Simulation summary

compound; space group; case; theory; remark; result
orthorhombic YScAg4; Cmmm; -; r2SCAN meta-GGA; -; "DOS near EF (about ±0.2 eV) 0.385 states/eV per atom; orientationally averaged unscreened plasma frequency 4.079 eV; direction-averaged resistivity scaling figure of merit (ρ0λ) 18.52 10⁻¹⁶ Ω m²"
monoclinic In3AlSb3As; Cm; -; HSE06 hybrid DFT; -; volume per atom 31.7 Å³/atom
tetragonal YAu2Si2; I4/mmm; -; GGA-PBEsol; -; resistivity ρ at 300 K 16.9 μΩ-cm
tetragonal Mn4GaC; I422; -; HSE06 hybrid DFT; "not the ground state; doubtful"; lowest optical-branch frequency at the BZ center (negative for an imaginary mode) -141.8 cm^-1
trigonal RbGeAs; P3m1; -; sX-LDA; -; computed electronic band gap 0.33 eV
InGa2AlN2Sb2; Pm; -; PET-MAD-S 1.6 (machine-learned potential); -; K0 68 GPa
trigonal CsRbTeF6; P3; biaxially strained by +1% in the (0001) plane; vdW-DF3-opt1; -; volume per atom 18.4 Å³/atom
orthorhombic MgNiO2; Pmmm; -; rigid-ion Morse (force field); -; "Voigt–Reuss–Hill shear modulus 108.0 GPa; VRH-averaged elastic modulus E 270.0 GPa; VRH Poisson's ratio 0.250; speed of sound (longitudinal, polycrystalline) 7.970 km/s; transverse sound velocity vt of the polycrystalline aggregate 4.600 km/s; Debye temperature ΘD from the average sound velocity 721.6 K"
cubic Cs2SrMnI6; Fm-3m; -; r2SCAN+rVV10; -; maximum atom-resolved spin moment 4.617 μ_B
tetragonal K2MgGeSe4; I-42m; -; r2SCAN+D3(BJ); doubtful: it includes the strain energy of another functional's geometry; heat of formation -1.15 eV per atom
orthorhombic W2CSi; Pmn2_1; -; MACE-MPA-0 (machine-learned potential); without LO-TO splitting; highest-frequency Γ mode without LO–TO splitting 554 cm^-1
hexagonal Sc3PtZn3Si2; P-62m; -; GGA-PBEsol; -; "DOS near EF (about ±0.2 eV) 0.411 states/eV per atom; Voigt–Reuss–Hill shear modulus 57.97 GPa; VRH-averaged elastic modulus E 149.0 GPa; elastic stiffness coefficient c11 179.7 GPa; elastic stiffness coefficient c12 51.57 GPa; elastic stiffness coefficient c13 105.6 GPa"
tetragonal Sc2Zr2FeRuCo2; I4mm; biaxially strained by -1.2% in the (001) plane; r2SCAN+rVV10; -; "DOS near EF (about ±0.2 eV) 0.379 states/eV per atom; E(ε) − E(0) 4.901 meV/atom; average in-plane normal stress (+ tensile, − compressive) -4.195 GPa"
MnAl; P4/mmm; -; DFT-LDA; -; volume per atom 12.0 Å³/atom
trigonal Co6N; P-31m; -; PBEsol+SOC; -; net magnetization 1.26 μB per atom
monoclinic AsSeF; P2_1/m; -; r2SCAN+D3(BJ); -; "crystal density 4.442 g cm⁻³; nearest-neighbor distance averaged over all atoms 1.990 Å; lattice constant a 4.731 Å; cell parameter along the b axis 3.485 Å; lattice parameter c 7.865 Å; interaxial angle β in the conventional cell 94.52 deg"
tetragonal MnFeGa; I4mm; -; GGA-PBEsol; -; heat of formation -0.06 eV per atom
tetragonal ZrAgCd2; P4/mmm; -; MACE-MPA-0 (machine-learned potential); -; lowest optical-branch frequency at the BZ center (negative for an imaginary mode) 68.07 cm^-1
hexagonal SrIn5; P6/mmm; -; HSE06 hybrid DFT; -; volume per atom 28.0 Å³/atom
Zr5Nb3Pd2; Amm2; -; WC; -; DOS near EF (about ±0.4 eV) 1.139 states/eV per atom
monoclinic KNaLi2Be4SbP3; Cm; -; r2SCAN meta-GGA; -; volume per atom 17.8 Å³/atom
orthorhombic RuC2; Immm; -; MACE-MPA-0 (machine-learned potential); -; volume per atom 9.5 Å³/atom
tetragonal NiAg2SnTe4; I-42m; -; MS0; -; DOS near EF (about ±0.2 eV) 0.649 states/eV per atom
orthorhombic ScSeF; Cmcm; -; r2SCAN meta-GGA; -; heat of formation -2.95 eV per atom